Computed values

tetragonal zirconia, interstitial Mn (Mn_i) / r2SCAN (remark: a lower state may be missing; this charge state isn't settled) / local magnetic moment on the Mn atom in charge state -1, within its PAW sphere 2.87 Bohr magnetons